Calculated properties

Ni21B20 [C2/m, No. 12] / r2SCAN meta-GGA / density 7.15 g/cm³ / energy above competing phases 71 meV/atom / cohesive energy 5.59 eV/atom / states at Fermi level 0.33 per eV per atom
GdCu8Mg3SbSi4Te3Se12 [Pm, No. 6] / r2SCAN meta-GGA / density 5.12 g/cm³ / energy above competing phases 111 meV/atom / cohesive energy 3.64 eV/atom
SrMnSiO5 [P-1] / r2SCAN meta-GGA / density 4.59 g/cm³ / cohesive energy 5.73 eV/atom
Ca3Al2Ge3O12 garnet / r2SCAN meta-GGA / density 4.36 g/cm³ / energy above competing phases -53 meV/atom / cohesive energy 5.74 eV/atom [experimental value: density = 4.37 g/cm³ (garnet, powder, buoyancy in n-octane)]